Computed values

| Crystal | Space group | Method | Remark | Magnetization M [μB per atom] |
|---|---|---|---|---|
| trigonal BaSr₂Sb₂ | P3̄m1 | DFT-PBE | - | 0.0 |
| monoclinic Na₅Al₂OsO₈ | C2/m | DFT-r2SCAN | - | 0.0 |
| triclinic RbIn₂NbSe₆ | P1 | r2SCAN+rVV10 | - | 0.0 |
| RbTl2SbF6 | P1 | r2SCAN+rVV10 | - | 0.0 |
| orthorhombic Li₅AlO₄ | P222₁ | DFT-r2SCAN | - | 0.0 |
| MnAgZn | Pnma | DFT-r2SCAN | - | 1.4 |
| triclinic BeAlReO₆ | P1 | r2SCAN+rVV10 | - | 0.0 |
| triclinic Mg₃Ti₂O₇ | P1̄ | HSEsol | - | 0.0 |
| tetragonal PbS₂ | I4/mcm | r2SCAN+rVV10 | - | 0.0 |
| cubic VCo₂Zn | Fm3̄m | DFT-r2SCAN | - | 0.0 |
| rhombohedral Cs₃Cu₃P₂ | R3̄m | DFT-HSE06 | - | 0.0 |
| rhombohedral Sr₃Cr₂W₂O₁₂ | R3̄m | DFT-r2SCAN | - | 0.0 |
| GeAsTe | R-3m | r2SCAN+rVV10 | - | 0.0 |
| trigonal LiBO₂ | P3₁21 | DFT-r2SCAN | - | 0.0 |
| MgZrBi | P4/nmm | DFT-PBE | - | 0.0 |
| tetragonal Mn₄Pt₄B | P4/mmm | DFT-r2SCAN | the magnetic order is undecided | 0.0 |
| orthorhombic CsTaS₃ | Pna2₁ | r2SCAN+rVV10 | - | 0.0 |
| Zr3TiRh2 | Fmm2 | DFT-r2SCAN | - | 0.1 |
| orthorhombic IrTeCl | Pmmn | r2SCAN+D4 | - | 0.0 |
| Tl2PbO2 | R-3m | DFT-PBEsol | - | 0.0 |
| orthorhombic Li₂ZnSiO₄ | C222₁ | DFT-r2SCAN | - | 0.0 |
| Rb3Mo2Cl9 | P-3m1 | r2SCAN+U | - | 0.0 |
| trigonal TlFeF₆ | P3̄1c | r2SCAN+U | - | 0.0 |
| orthorhombic Li₃ZnAlS₄ | Pna2₁ | r2SCANh | - | 0.0 |